## Mn$_3$Pb (P4mm, tetragonal), at the lattice parameters of Mn$_3$Sn
HSE06 results
magnetic moment: 0.00 μ_B/atom